According to PBEsol, cerium incorporated on the hafnium sublattice (Ce_Hf) in δ-hafnium nitride (substituted fraction x = 1/16) has a DOS within ~0.4 eV of E_F of 0.340 states/eV per atom.

At the LDA level, the (110) surface plane of Cu2HgGeS2Te2 in No. 42 (film thickness 14.5 Å) (remark: doubtful: the cells may differ in a second way, such as a distortion that only some of them made, so their differences needn't come from the stated change) shows a conduction band minimum below the vacuum level of 5.02 eV.

At the HSE06 level, HfSn2GeO8 in Cmmm shows a calculated smallest valence-to-conduction band gap at the same k-point of 3.713 eV and a harmonic average of the effective mass of holes over crystal directions of 1.605 m_e.

According to HSE12, chlorine incorporated on the nitrogen sublattice (Cl_N) (site 2 of 2) in Nb8CN3 in No. 164 (substituted fraction x = 1/12) has a DOS within ~0.4 eV of E_F of 0.324 states/eV per atom.

According to PBEsol, Co3Pd2 in No. 156 has a length of lattice vector a of 2.616 angstrom and a cell parameter along the c axis of 20.77 angstrom.

At the optB88-vdW level, a neutral lithium interstitial defect (Li_i) in molybdenum trioxide (MoO3) in No. 52 (supercell of 32 atoms, under molybdenum-rich conditions) (remark: doubtful: it includes the strain energy of another functional's geometry) shows an energy of formation of -2.64 eV.

According to r2SCAN, the (100) surface plane of InAlO3 in No. 62 (film thickness 10.5 Å) has a conduction band minimum below the vacuum level of 4.62 eV.

According to HISS, the (001) surface of Ta4Nb in I4/m (6.6 Å film) (remark: doubtful: it includes the strain energy of another functional's geometry) has a surface energy γ of 2.93 J/m2.

At the r2SCAN level, bismuth incorporated on the calcium sublattice (Bi_Ca) in dicalcium cuprate (Ca2CuO3) in No. 71 (substituted fraction x = 1/10) shows a DOS within ~0.4 eV of E_F of 0.180 states/eV per atom.

At the PBEsol level, the (100) surface plane of WRh3 in No. 59 (film thickness 8.6 Å) shows a vacuum work function of 5.24 eV.

At the PBEsol level, cobalt incorporated on the copper sublattice (Co_Cu) in Ag2CuSnSe4 in No. 82 (substituted fraction x = 1/4) shows an energy of substitution of 0.23 eV.

At the r2SCAN level, Ti2IrRh5 in No. 139 shows a DOS within ~0.4 eV of E_F of 0.823 states/eV per atom and a mixing energy relative to TiIr3 and TiRh3 in the Pm-3m structure of -3.157 meV atom⁻¹.